The (110) facet of monoclinic InRe4C14O14I3 in #15 was studied in r2SCAN+rVV10, where its surface energy σ equals 0.11 J/m2.
cubic Tl3TaSe4 in #217 was studied in HSE06, where its computed electronic band gap equals 2.78 eV.
Within r2SCAN, the (01-11) facet of hexagonal La2O3 is found to have an electron affinity at the semilocal level of 1.04 eV and a semilocal ionization energy of 5.25 eV. Measurements on La2O3 (P-3m1) find an electron affinity of 1.9 eV.
The (150) facet of orthorhombic CsZnInSe3 in #63 was studied in r2SCAN+rVV10, where its surface energy σ equals 0.36 J/m2.
orthorhombic Mn6CoRu in #65 was studied in r2SCAN, where its bulk modulus K equals 118 GPa.
rhombohedral Bi2SeS2 in #166 was studied in HSE06, where its computed electronic band gap equals 1.22 eV.
The (111) facet of cubic Mn3Ni12Sb in #229 was studied in r2SCAN, where its vacuum work function equals 4.65 eV.
Within r2SCAN, tetragonal MnCo3Ga4 in #123 is found to have a bulk modulus K of 155 GPa.
Within HSE06+D3, triclinic ZnPd7Se16O40 in #2 is found to have a computed band gap with SOC of 3.05 eV, a crystal density of 4.93 g/cm^3 and an energy above the lowest-energy combination of other phases of 8 meV/atom.
The (010) surface of RbVO3 in Pbcm was studied in r2SCAN+rVV10, where its surface energy σ equals 0.37 J/m2.
The (001) facet of orthorhombic Cs2Pd3Se4 in #69 was studied in r2SCAN+rVV10, where its ionization potential equals 3.60 eV.
Within the RPA on parting layers (on PBEsol's orbitals, with r2SCAN+rVV10's spacing and relaxation), orthorhombic PbSnS2 in #26 is found to have a RPA exfoliation energy of 33.5 meV/Å^2.
Within r2SCAN, monoclinic La6Sn3O2 in #12 is found to have a ΔE_f of -1.49 eV atom⁻¹.
Within r2SCAN, the (110) surface of HfPd2 in I4/mmm is found to have a surface energy σ of 1.61 J/m2.
The (100) surface of Pb2Bi2S5 in Pnma was studied in r2SCAN+rVV10, where its surface energy σ equals 0.32 J/m2.
orthorhombic SrTeS3 in #33 was studied in r2SCAN+rVV10, where its net magnetization equals 0.00 μB per atom.
Within r2SCAN+rVV10, trigonal KAlMo2O8 in #164 is found to have a splitting between the lowest and next conduction bands at the conduction band minimum of 0.00 eV, a minimum splitting between the top two valence bands near the VBM of 0.09 eV, a lowest hole effective mass in any crystal direction of 1.98 mₑ, a depth of the highest opposite-spin valence state below the valence band maximum of 0.00 eV and a separation ΔE between the top valence band and the next lower band at the hole band edge of 0.35 eV.
Within r2SCAN, monoclinic Mg4Ag2Ga5 in #10 is found to have a ΔE_f of -0.12 eV atom⁻¹.
Within r2SCAN, the (100) facet of tetragonal Zr2Zn in #139 is found to have a vacuum work function of 3.58 eV.
orthorhombic In2Te2S in #44 was studied in HSE06, where its computed electronic band gap equals 1.82 eV.
Within r2SCAN+rVV10, monoclinic ErSb24As7S48 in #8 is found to have a shear modulus G of 17 GPa and an elastic modulus of 41 GPa.
orthorhombic ScRuGe2 in #55 was studied in r2SCAN, where its net magnetization equals 0.00 μB per atom.
Within B3LYP, triclinic Cu8Si3CS12 in #1 is found to have a computed electronic band gap of 1.77 eV.
Within the study of adsorption in HSE06+D4 (starting from r2SCAN's structures), the (100) facet of cubic ordered Ga0.25Al0.75P in #215 (remark: at this coverage) is found to have a ΔE_H* (HSE06+D4) of 0.59 eV.